{"formula": "gas-phase dissociative electron attachment e⁻ + HfCp2(NH2) → HfCp(NH2)⁻ + Cp", "xc": "B2GP-PLYP-D3(BJ)//ωB97X-D3(BJ)", "remark": "not checked against measurements; spin-contaminated", "thermodynamic threshold (T = 0 K) [eV]": 4.58}